First-principles data

crystal & system & theory & remark & ¹⁷O quadrupole coupling constant (C_Q) [MHz] \\
\hline
a-InGaZnO$_{4}$ cooled at a rate of 270 × 10¹² K/s & O atom (bonded to 1 In and 2 Ga; 2.52 Å from the defect) at an O vacancy holding one H (charge -1; as H on metal; the missing O was bonded to 1 In, 1 Ga and 1 Zn; nearest metals Zn at 1.5 Å, Ga at 2.0 Å, In at 2.8 Å, In at 3.2 Å and Ga at 3.3 Å) & LAK on r2SCAN geometries & such values missed their lab check; a learned potential made the glass; it may ionize in a larger cell; metals trap two of the electrons, and in HSE06 such forms are almost never as stable as charge +1 & 5.20 \\